First-principles data

We ran CCSD(T)//ωB97X-D3(BJ) on the reaction of Ta(CH3O)2(OH)3 with H2O to form Ta(CH3O)(OH)4 and CH3OH in the gas phase (remark: the same calculation in ωB97M-V missed its lab check on activation energies; the saddle lies below the separated products; its basis overbinds saddles with such heavy atoms, so the barrier is probably too low) and found that its ΔH‡ (298 K, singlet path, vs. separated reactants) is -10.2 kJ mol⁻¹. When the bimolecular gas-phase exchange Mo(CH2CHCH2)4 + SiH2Cl2 → Mo(CH2CHCH2)3Cl + SiH2ClCH2CHCH2 is calculated with r2SCAN-D4//ωB97X-D3(BJ) (remark: not checked against measurements; part of the path wasn't followed, so the barrier may be higher), the ΔH‡ (298 K, singlet path, vs. separated reactants) is 113.5 kJ mol⁻¹. We ran ωB97M-V//ωB97X-D3(BJ) on the gas-phase insertion Pt(MeCp)(CH3)3 + GeH2 → Pt(GeH2CH3)(MeCp)(CH3)2 (remark: this method missed its lab check on activation energies; part of the path wasn't followed, so the barrier may be higher) and found that its ΔH‡ (298 K, singlet path, vs. separated reactants) is -3.7 kJ mol⁻¹. We ran r2SCAN-D4//ωB97X-D3(BJ) on gas-phase oxidative addition of CH3CH2I at Rh(hfac)(CO)2 to form Rh(C2H5)(hfac)I(CO)2 (hfac: hexafluoroacetylacetonate) (remark: the same calculation in ωB97M-V missed its lab check on activation energies; backside and radical paths weren't searched) and found that its ΔH‡ (298 K, singlet path, vs. separated reactants) is 110.3 kJ mol⁻¹. When the homogeneous gas reaction MoO2Br2 + H2S → MoO(OH)(SH)Br2 (addition route) is calculated with CCSD(T)//ωB97X-D3(BJ) (remark: not checked against measurements; its basis overbinds saddles with such heavy atoms, so the barrier is probably too low), the ΔH‡ (298 K, singlet path, vs. separated reactants) is 93.3 kJ mol⁻¹. When the gas-phase protolysis Ta((CH3)3CN)(N(CH3)2)3 + (CH3)2NNH2 → Ta(CH3N(CH3)NH)((CH3)3CN)(N(CH3)2)2 + HN(CH3)2 is calculated with PW6B95-D3(BJ)//ωB97X-D3(BJ) (remark: the same calculation in ωB97M-V missed its lab check on activation energies), the ΔH‡ (298 K, singlet path, vs. separated reactants) is 17.4 kJ mol⁻¹. When oxygen atom transfer between PtCl2(CO)2 and N2O to give PtOCl2(CO)2 and N2 in the gas phase is calculated with PBE0-D3(BJ)//ωB97X-D3(BJ) (remark: the same calculation in ωB97M-V missed its lab check on activation energies; a lower saddle may exist; strong spin-orbit coupling is left out; a far lower saddle may exist), the activation enthalpy ΔH‡ at 298 K for the triplet pathway from isolated reactants is 307.8 kJ mol⁻¹.